Calculated properties

According to HSE06 ΔSCF on r2SCAN geometries, a scandium-for-cerium substitution adjacent to an oxygen-site vacancy in ceria (CeO2) (charge +1, atom: Sc with 7 O at 2.12 to 2.27 Å, part of the defect) (remark: such values missed their lab check, which had only other elements) has a core-level Sc 2p binding-energy shift (relative to Sc on Ce's site at charge -1) of -0.26 eV.